clean Mo(110) surface, surface Mo atom (bonded to 10 Mo, and to 2 C of the adsorbate; 0.1 Å above the adsorbate-free surface's top heavy atom; one of 2 alike) beside intact adsorbed Ru(EtCp)2, surface concentration Γ = 0.89 nm⁻² by PBEsol ΔSCF on r2SCAN+rVV10 geometries (remark: its lab check passed, but had no case like this; partly dissociated, with a bond stretched by over 18%) -> Mo 3d5/2 binding energy (referenced to the Fermi level, calibrated to one measured line) 227.69 eV, XPS chemical shift of Mo 3d5/2 from the substrate component -0.21 eV